{"compound": "Cs2AgAlF6", "space_group": "#225", "method": "r²SCAN", "ε(0)": 7.4}